Calculated properties

Task: estimate the DD-PBE0 on HSE06 geometries result for a defect pair of a carbon-on-silicon antisite and a carbon-on-silicon antisite in 4H-SiC (4H polytype, charge +1, spin 1/2, on the quasi-cubic site of Si and the quasi-cubic site of Si, about C1 symmetry, nucleus: C with 4 C at 1.56 to 1.67 Å, part of the defect, 1.56 Å from the atom with the most spin).
Answer: ¹³C Fermi contact term a -21.9 MHz, dipolar ¹³C hyperfine coupling constant T (A∥ = a_iso + 2T) 0.69 MHz and site spin magnetisation (Voronoi-cell integration) -0.006 electrons

Task: estimate the DD-PBE0 on HSE06 geometries result for the oxygen–vacancy pair in diamond (C) (charge +1, spin 1/2, about Cs symmetry, nucleus: C with 4 C at 1.53 to 1.55 Å, 2.42 Å from the atom with the most spin, mean of 2 alike, the higher in isotropic coupling's size of 2 such) (remark: may be spin-contaminated).
Answer: ¹³C Fermi contact term a 28.9 MHz, dipolar ¹³C hyperfine coupling constant T (A∥ = a_iso + 2T) 4.61 MHz and site spin magnetisation (Voronoi-cell integration) 0.036 electrons